Task: estimate the r2SCAN result for Cs₂Cu₁₀Na₁₀Pt₁₃ (space group C2/m).
Answer: surface energy of the lowest termination of the easiest face 0.02 J/m² and work function of the lowest termination of the easiest face 1.15 eV

Task: estimate the r2SCAN result for Ba₂NbO₄ (space group I4/mmm).
Answer: surface energy of the lowest termination of the easiest face 0.49 J/m²

Q: What does r2SCAN give for Rb2Sc12Ge3S12 (space group C2/m)?
A: The surface energy of the lowest termination of the easiest face is 0.32 J/m².

Q: What does r2SCAN give for Cu₄P₂Rb (space group R3̄m)?
A: The surface energy of the lowest termination of the easiest face is 0.51 J/m² and the work function of the lowest termination of the easiest face is 1.47 eV.